Formula	Space group	Case	Method	Result
gamma-P₃N₅	-	(001) in-plane biaxial strain of +1.2%	GGA-PBEsol	maximum distance from N to its first-shell neighbors 1.761 Å; lattice strain perpendicular to the (001) planes -0.375 %
AlB3N3P	Pmm2	at 3 GPa	PBE+D3(BJ)	maximum distance from N to its first-shell neighbors 1.560 Å; ΔV/V -7.065 %